Calculated properties

Compound & Space group & System & Method & Remark & Result \\
\hline
CdTc$_2$O$_8$ & P$\bar{3}$m1 & - & HSE06 hybrid DFT & - & mean intralayer hole effective mass with the HSE06 hybrid functional 3.06 m_0 \\
K$_6$NaCaSc(CN$_2$)$_6$ & R3m & - & r2SCAN meta-GGA & - & average sound velocity v$_m$ 2.74 km s⁻¹; longitudinal sound velocity along the fastest direction 6.35 km s⁻¹; minimum sound velocity over all directions 1.73 km s⁻¹; longitudinal acoustic impedance of the polycrystalline aggregate 12.5 MRayl; Cahill minimum thermal conductivity κ$_{min}$ at 300 K 0.84 W/(m K) \\
ThRu$_3$Si$_2$ & P6$_3$/mcm & - & r2SCAN meta-GGA & - & net magnetic moment μ 0.00 Bohr magnetons per atom \\
ordered Mg$_{0.5}$Cd$_{0.5}$I$_2$ & I$\bar{4}$ & - & r2SCAN+rVV10 & - & formation energy from the elements -0.91 eV/atom \\
W$_5$Mo(130) surface & Cmmm & - & r2SCAN+rVV10 & - & surface formation energy 4.06 J m-2 \\
CuMoO$_4$ & C2/m & - & r2SCAN+U & - & modulus of rigidity (G) 29 GPa; modulus of elasticity 77 GPa \\
LiSrPO$_4$(0001) surface & P6$_3$ & - & r2SCAN meta-GGA & perhaps lowered by a distortion & surface formation energy 0.87 J m-2 \\
Mo3C2 & Pnnm & (101) surface & r2SCAN meta-GGA & - & E$_{vac}$ − E$_F$ 4.00 eV \\
LiAlSiS$_4$ & Pc & - & r2SCAN meta-GGA & - & net magnetic moment μ 0.00 Bohr magnetons per atom \\
Ba3LaAlGeO8 & Pc & - & r2SCAN meta-GGA & - & formation energy from the elements -3.04 eV/atom \\
BaNd$_2$MnSeS$_4$ & C2/m & - & r2SCAN meta-GGA & - & formation energy from the elements -2.09 eV/atom \\
NbMoN & P4/nmm & - & r2SCAN meta-GGA & - & formation energy from the elements -0.90 eV/atom \\
Li2Ba3Zr(PO4)4 & P-3 & - & DFT (PBEsol) & - & calculated density 4.03 g cm⁻³; E$_{hull}$ (compound itself excluded from the hull) 12 meV/atom \\
Co3SnGe2 & Pnma & - & r2SCAN meta-GGA & - & net magnetic moment μ 0.00 Bohr magnetons per atom \\
ordered Sn$_{0.5}$Ge$_{0.5}$S(011) surface & Pmc2$_1$ & - & r2SCAN+rVV10 & - & surface formation energy 0.41 J m-2 \\
Ag$_4$MoO$_4$ & I$\bar{4}$ & - & r2SCAN meta-GGA & - & net magnetic moment μ 0.00 Bohr magnetons per atom \\
B3 BeTe & - & - & G₀W₀@r2SCAN, before the exciton & - & computed G0W0 band gap without excitonic effects 3.26 eV \\
Hf$_3$AlB$_8$(0001) surface & P6/mmm & - & r2SCAN meta-GGA & - & surface formation energy 1.36 J m-2 \\
Ca$_2$Bi$_2$Te$_2$S$_3$ & P$\bar{3}$m1 & - & r2SCAN+rVV10 & - & modulus of rigidity (G) 22 GPa; modulus of elasticity 56 GPa \\
SrMnSn & P4/nmm & - & r2SCAN meta-GGA & - & formation energy from the elements -0.54 eV/atom \\
BeThO$_3$(110) surface & Pm$\bar{3}$m & - & r2SCAN meta-GGA & - & surface formation energy 0.75 J m-2 \\
Bi$_{10}$Ti$_{12}$O$_{39}$ & P3 & - & r2SCANh & - & net magnetic moment μ 0.00 Bohr magnetons per atom \\
CrVN$_2$(10$\bar{1}$1) surface & P$\bar{3}$m1 & - & r2SCAN meta-GGA & - & surface formation energy 2.39 J m-2 \\
Cs$_6$TlGaSb$_4$ & I222 & - & r2SCAN meta-GGA & - & average volume per atom 47.5 Å³ per atom \\